First-principles data

According to SevenNet-l3i5 (machine-learned potential), FeAu3 (I4/mmm) has a bulk modulus of 146 GPa.

At the DFT (PBEsol) level, ordered SrZn0.5Cd0.5OS (Cm) shows a bulk modulus of 64 GPa.

According to DFT (PBEsol), SrIn2P2 (R-3m) has a bulk modulus of 56 GPa.

At the MACE-MPA-0 (machine-learned potential) level, Mg2 Y1 (P6/mmm) shows a bulk modulus of 36 GPa.